DFT results

Within harmonic transition-state theory on rev-vdW-DF2, the surface reaction MoO2Cl2(ads) + H(ads) → MoO2Cl(ads) + HCl(ads) on Si-terminated hexagonal MoSi2(10-11) (remark: this method missed its lab check on barriers; the saddle is only one stage's, and another may be higher; DFT didn't follow the whole path) is found to have a log10 of the forward reaction rate per site in s⁻¹ at unit coverages and 200 °C of -2.0, a log10 of the forward reaction rate per site in s⁻¹ at unit coverages and 300 °C of 0.7, a log10 of the forward reaction rate per site in s⁻¹ at unit coverages and 400 °C of 2.7 and a common logarithm of the rate constant of the back reaction in s⁻¹ per site, at 300 °C and unit coverages of 7.8.
Within harmonic transition-state theory on RPBE//rev-vdW-DF2, MoO2(C2H4)Br(ads) → MoO2Br(ads) + C2H4(ads) on Mo(110) is found to have a log10 of the rate constant of the forward reaction in s⁻¹ at 200 °C of 9.5, a log10 of the rate constant of the forward reaction in s⁻¹ at 300 °C of 10.2, a log10 of the rate constant of the forward reaction in s⁻¹ at 400 °C of 10.7 and a common logarithm of the rate constant of the back reaction in s⁻¹ per site, at 300 °C and unit coverages of 6.5.
Within harmonic transition-state theory on optB88-vdW//rev-vdW-DF2, the elementary step SiI4* + * → SiI3* + I* on NiSi2(111) with Si termination (remark: the same calculation in rev-vdW-DF2 missed its lab check on barriers; an adsorbate has partly split) is found to have a log10 of the rate constant of the forward reaction in s⁻¹ at 200 °C of 11.7, a log10 of the rate constant of the forward reaction in s⁻¹ at 300 °C of 11.7 and a log10 of the rate constant of the forward reaction in s⁻¹ at 400 °C of 11.8.
Within harmonic transition-state theory on optB88-vdW//rev-vdW-DF2, the reaction RhCp(CO)* → Rh(CO)* + (Cp)* on Rh(111) (remark: the same calculation in rev-vdW-DF2 missed its lab check on barriers; DFT didn't follow the whole path) is found to have a log10 of the rate constant of the forward reaction in s⁻¹ at 200 °C of 6.6, a log10 of the rate constant of the forward reaction in s⁻¹ at 300 °C of 7.8, a log10 of the rate constant of the forward reaction in s⁻¹ at 400 °C of 8.6 and a common logarithm of the rate constant of the back reaction in s⁻¹ per site, at 300 °C and unit coverages of 7.1.
Within harmonic transition-state theory on r2SCAN+rVV10//rev-vdW-DF2, CCHCHCCHC* → CHCCHCHC* + C* on the Si-terminated C49-TiSi2(021) surface (a < c < b) (remark: the same calculation in rev-vdW-DF2 missed its lab check on barriers) is found to have a log10 of the rate constant of the forward reaction in s⁻¹ at 200 °C of -3.8, a log10 of the rate constant of the forward reaction in s⁻¹ at 300 °C of -0.8, a log10 of the rate constant of the forward reaction in s⁻¹ at 400 °C of 1.3 and a common logarithm of the rate constant of the back reaction in s⁻¹ per site, at 300 °C and unit coverages of -2.7.
Al(Me-amd)(C2H5)2* → Al(C2H5)2* + Me-amd* on Al/Rh-terminated RhAl(110) (Me-amd: N,N'-dimethylacetamidinate) was studied in harmonic transition-state theory on rev-vdW-DF2 (remark: this method missed its lab check on barriers; only an estimate, as no saddle converged), where its log10 of the rate constant of the forward reaction in s⁻¹ at 200 °C equals 11.1, its log10 of the rate constant of the forward reaction in s⁻¹ at 300 °C equals 11.3, its log10 of the rate constant of the forward reaction in s⁻¹ at 400 °C equals 11.6, its common logarithm of the rate constant of the back reaction in s⁻¹ per site, at 300 °C and unit coverages equals 11.2 and its log10 of the reactive uptake coefficient per gas-surface collision at T = 300 °C equals 0.0.
F* + H2* → H* + HF* on Ir(211) was studied in harmonic transition-state theory on RPBE//rev-vdW-DF2 (remark: the program warned about an electronic state; the path may rise further; only an estimate, as no saddle converged), where its log10 of the forward reaction rate per site in s⁻¹ at unit coverages and 200 °C equals 9.6, its log10 of the forward reaction rate per site in s⁻¹ at unit coverages and 300 °C equals 9.8, its log10 of the forward reaction rate per site in s⁻¹ at unit coverages and 400 °C equals 10.0 and its common logarithm of the rate constant of the back reaction in s⁻¹ per site, at 300 °C and unit coverages equals 7.0.
Within harmonic transition-state theory on rev-vdW-DF2, the bond-breaking step that turns adsorbed CHNH2 into adsorbed CNH2 plus hydrogen adatom on Al/Co-terminated CoAl(110) (remark: this method missed its lab check on barriers; the saddle is mainly another motion than the bond's breaking) is found to have a log10 of the rate constant of the forward reaction in s⁻¹ at 200 °C of 11.5, a log10 of the rate constant of the forward reaction in s⁻¹ at 300 °C of 11.8, a log10 of the rate constant of the forward reaction in s⁻¹ at 400 °C of 12.0 and a common logarithm of the rate constant of the back reaction in s⁻¹ per site, at 300 °C and unit coverages of 0.9.
Within harmonic transition-state theory on rev-vdW-DF2, the reaction COOH* → CO* + OH* on Si-terminated Mo3Si(110) (remark: this method missed its lab check on barriers; the saddle is mainly another motion than the bond's breaking) is found to have a log10 of the rate constant of the forward reaction in s⁻¹ at 200 °C of 7.4, a log10 of the rate constant of the forward reaction in s⁻¹ at 300 °C of 8.5, a log10 of the rate constant of the forward reaction in s⁻¹ at 400 °C of 9.2 and a common logarithm of the rate constant of the back reaction in s⁻¹ per site, at 300 °C and unit coverages of -3.3.
Within harmonic transition-state theory on r2SCAN+rVV10//rev-vdW-DF2, the reaction CHC* → CH* + C* on Co/Si-terminated CoSi2(110) (remark: the same calculation in rev-vdW-DF2 missed its lab check on barriers) is found to have a log10 of the rate constant of the forward reaction in s⁻¹ at 200 °C of -6.7, a log10 of the rate constant of the forward reaction in s⁻¹ at 300 °C of -3.3, a log10 of the rate constant of the forward reaction in s⁻¹ at 400 °C of -0.8 and a common logarithm of the rate constant of the back reaction in s⁻¹ per site, at 300 °C and unit coverages of -3.5.
the reaction Ti(C6H6)2* → Ti(cyclo[CCHCHCHCHCH])(C6H6)* + H* on Al-terminated γ-TiAl(110) was studied in harmonic transition-state theory on rev-vdW-DF2 (remark: this method missed its lab check on barriers; the barrier may be too low, as DFT didn't follow the whole path), where its log10 of the rate constant of the forward reaction in s⁻¹ at 200 °C equals 5.7, its log10 of the rate constant of the forward reaction in s⁻¹ at 300 °C equals 6.8, its log10 of the rate constant of the forward reaction in s⁻¹ at 400 °C equals 7.6, its common logarithm of the rate constant of the back reaction in s⁻¹ per site, at 300 °C and unit coverages equals -3.0 and its log10 of the reactive uptake coefficient per gas-surface collision at T = 300 °C equals -3.9.
the reaction cyclo[CCCHCHCHCH]* → CCHCHCHCHC* on Ru(10-11) was studied in harmonic transition-state theory on RPBE//rev-vdW-DF2, where its log10 of the rate constant of the forward reaction in s⁻¹ at 200 °C equals 0.2, its log10 of the rate constant of the forward reaction in s⁻¹ at 300 °C equals 2.6, its log10 of the rate constant of the forward reaction in s⁻¹ at 400 °C equals 4.2 and its base-10 logarithm of the reverse reaction rate constant in s⁻¹ at 300 °C equals -3.1.
Within harmonic transition-state theory on RPBE//rev-vdW-DF2, Mo(NH)Br4* → MoBr4* + NH* on the Mo/N-terminated β-Mo2N(001) surface (remark: further bonds break past the saddle) is found to have a log10 of the rate constant of the forward reaction in s⁻¹ at 200 °C of 0.1, a log10 of the rate constant of the forward reaction in s⁻¹ at 300 °C of 2.6, a log10 of the rate constant of the forward reaction in s⁻¹ at 400 °C of 4.3 and a common logarithm of the rate constant of the back reaction in s⁻¹ per site, at 300 °C and unit coverages of -1.4.
CH3N(CH3)CH2CHN(CH3)CH3* + O* → CH3N(CH3)CH2CN(CH3)CH3* + OH* on Ni(111) was studied in harmonic transition-state theory on optB88-vdW//rev-vdW-DF2 (remark: the same calculation in rev-vdW-DF2 missed its lab check on barriers), where its log10 of the forward reaction rate per site in s⁻¹ at unit coverages and 200 °C equals 0.5, its log10 of the forward reaction rate per site in s⁻¹ at unit coverages and 300 °C equals 2.8, its log10 of the forward reaction rate per site in s⁻¹ at unit coverages and 400 °C equals 4.4 and its common logarithm of the rate constant of the back reaction in s⁻¹ per site, at 300 °C and unit coverages equals 2.1.
the reaction Ti(N(CH3)2)2N* + H* → Ti(N(CH3)2)N* + HN(CH3)2* on N/Ti-terminated TiN(100) was studied in harmonic transition-state theory on optB88-vdW//rev-vdW-DF2 (remark: the same calculation in rev-vdW-DF2 missed its lab check on barriers; the saddle is only one stage's, and another may be higher; DFT didn't follow the whole path), where its log10 of the forward reaction rate per site in s⁻¹ at unit coverages and 200 °C equals -4.4, its log10 of the forward reaction rate per site in s⁻¹ at unit coverages and 300 °C equals -1.2, its log10 of the forward reaction rate per site in s⁻¹ at unit coverages and 400 °C equals 1.0 and its common logarithm of the rate constant of the back reaction in s⁻¹ per site, at 300 °C and unit coverages equals 8.7.
W(CH3)3(ads) → W(CH3)2(ads) + CH3(ads) on W(110) was studied in harmonic transition-state theory on r2SCAN+rVV10//rev-vdW-DF2 (remark: the same calculation in rev-vdW-DF2 missed its lab check on barriers), where its log10 of the rate constant of the forward reaction in s⁻¹ at 200 °C equals 10.6, its log10 of the rate constant of the forward reaction in s⁻¹ at 300 °C equals 10.9, its log10 of the rate constant of the forward reaction in s⁻¹ at 400 °C equals 11.2 and its common logarithm of the rate constant of the back reaction in s⁻¹ per site, at 300 °C and unit coverages equals 1.4.
the bond-breaking step that turns adsorbed PF2 into adsorbed PF plus fluorine adatom on Al/Ir-terminated IrAl(110) was studied in harmonic transition-state theory on optB88-vdW//rev-vdW-DF2 (remark: the same calculation in rev-vdW-DF2 missed its lab check on barriers; the saddle has no imaginary mode on a rigid slab; an earlier saddle may be higher), where its log10 of the rate constant of the forward reaction in s⁻¹ at 200 °C equals 11.6, its log10 of the rate constant of the forward reaction in s⁻¹ at 300 °C equals 11.8 and its log10 of the rate constant of the forward reaction in s⁻¹ at 400 °C equals 12.0.
Within harmonic transition-state theory on RPBE//rev-vdW-DF2, the bond-breaking step that turns adsorbed AlFI2 into adsorbed AlFI plus iodine adatom on Al/Ni-terminated NiAl(110) (remark: a bond is so stretched that an adsorbate may be little more than its pieces) is found to have a log10 of the rate constant of the forward reaction in s⁻¹ at 200 °C of 11.4, a log10 of the rate constant of the forward reaction in s⁻¹ at 300 °C of 11.6 and a log10 of the rate constant of the forward reaction in s⁻¹ at 400 °C of 11.7.
the reaction Ti(CH3)(Cp)* → Ti(Cp)* + CH3* on Al-terminated Al3Ti(110) was studied in harmonic transition-state theory on r2SCAN+rVV10//rev-vdW-DF2 (remark: the same calculation in rev-vdW-DF2 missed its lab check on barriers), where its log10 of the rate constant of the forward reaction in s⁻¹ at 200 °C equals 9.3, its log10 of the rate constant of the forward reaction in s⁻¹ at 300 °C equals 9.9, its log10 of the rate constant of the forward reaction in s⁻¹ at 400 °C equals 10.4 and its common logarithm of the rate constant of the back reaction in s⁻¹ per site, at 300 °C and unit coverages equals 6.0.
the reaction cyclo[CCHCHCHCH]* → CHCHCHCCH* on Si-terminated MnP-type RhSi(011) (axes b < a < c) was studied in harmonic transition-state theory on optB88-vdW//rev-vdW-DF2 (remark: the same calculation in rev-vdW-DF2 missed its lab check on barriers), where its log10 of the rate constant of the forward reaction in s⁻¹ at 200 °C equals -1.6, its log10 of the rate constant of the forward reaction in s⁻¹ at 300 °C equals 0.9, its log10 of the rate constant of the forward reaction in s⁻¹ at 400 °C equals 2.7 and its base-10 logarithm of the reverse reaction rate constant in s⁻¹ at 300 °C equals 6.5.
Within harmonic transition-state theory on r2SCAN+rVV10//rev-vdW-DF2, the elementary step *SiHOC(CH3)(CHC(CH3)(O)) → *SiOC(CH3)(CHC(CH3)(O)) + *H over Ru/Si-terminated RuSi(110) (CsCl type) (remark: the same calculation in rev-vdW-DF2 missed its lab check on barriers) is found to have a log10 of the rate constant of the forward reaction in s⁻¹ at 200 °C of 5.8, a log10 of the rate constant of the forward reaction in s⁻¹ at 300 °C of 7.3, a log10 of the rate constant of the forward reaction in s⁻¹ at 400 °C of 8.4 and a common logarithm of the rate constant of the back reaction in s⁻¹ per site, at 300 °C and unit coverages of 7.1.
Within harmonic transition-state theory on rev-vdW-DF2, SiH3CH3* decomposition to CH3* + SiH3* on an Si-terminated IrSi(011) slab with axes labelled so that b < a < c (remark: this method missed its lab check on barriers; it probably has a faster way to split; further bonds break past the saddle) is found to have a log10 of the rate constant of the forward reaction in s⁻¹ at 200 °C of -3.5, a log10 of the rate constant of the forward reaction in s⁻¹ at 300 °C of -0.8, a log10 of the rate constant of the forward reaction in s⁻¹ at 400 °C of 1.1, a common logarithm of the rate constant of the back reaction in s⁻¹ per site, at 300 °C and unit coverages of -13.0 and a log10 of the reactive uptake coefficient per gas-surface collision at T = 300 °C of -12.9.
SiH3SiH2* decomposition to SiH3* + SiH2* on an Si-terminated PtSi(011) slab with axes labelled so that b < a < c was studied in harmonic transition-state theory on rev-vdW-DF2 (remark: this method missed its lab check on barriers), where its log10 of the rate constant of the forward reaction in s⁻¹ at 200 °C equals 5.1, its log10 of the rate constant of the forward reaction in s⁻¹ at 300 °C equals 6.4, its log10 of the rate constant of the forward reaction in s⁻¹ at 400 °C equals 7.4 and its common logarithm of the rate constant of the back reaction in s⁻¹ per site, at 300 °C and unit coverages equals 3.0.
Within harmonic transition-state theory on optB88-vdW//rev-vdW-DF2, *SiBrCl2 → *SiCl2 + *Br on t-WSi2(112) (tetragonal phase, Si-terminated) (remark: the same calculation in rev-vdW-DF2 missed its lab check on barriers; the saddle is mainly another motion than the bond's breaking) is found to have a log10 of the rate constant of the forward reaction in s⁻¹ at 200 °C of 9.1, a log10 of the rate constant of the forward reaction in s⁻¹ at 300 °C of 9.6, a log10 of the rate constant of the forward reaction in s⁻¹ at 400 °C of 10.0 and a common logarithm of the rate constant of the back reaction in s⁻¹ per site, at 300 °C and unit coverages of 6.3.
Within harmonic transition-state theory on optB88-vdW//rev-vdW-DF2, CH3C(O)CHC(O)CHO* + O* → CH3C(O)CHC(O)CO* + OH* on Cu(111) (remark: the same calculation in rev-vdW-DF2 missed its lab check on barriers; the barrier may be too low, as DFT didn't follow the whole path) is found to have a log10 of the forward reaction rate per site in s⁻¹ at unit coverages and 200 °C of 6.1, a log10 of the forward reaction rate per site in s⁻¹ at unit coverages and 300 °C of 7.6, a log10 of the forward reaction rate per site in s⁻¹ at unit coverages and 400 °C of 8.7 and a common logarithm of the rate constant of the back reaction in s⁻¹ per site, at 300 °C and unit coverages of 5.1.
Within harmonic transition-state theory on optB88-vdW//rev-vdW-DF2, the reaction Ni(tmeda)* → Ni(CH3N(CH2)CH2CH2N(CH3)CH3)* + H* on Ni/Si-terminated NiSi(111) (tmeda: tetramethylethylenediamine) (remark: the same calculation in rev-vdW-DF2 missed its lab check on barriers) is found to have a log10 of the rate constant of the forward reaction in s⁻¹ at 200 °C of 0.7, a log10 of the rate constant of the forward reaction in s⁻¹ at 300 °C of 3.2, a log10 of the rate constant of the forward reaction in s⁻¹ at 400 °C of 4.9 and a common logarithm of the rate constant of the back reaction in s⁻¹ per site, at 300 °C and unit coverages of -1.4.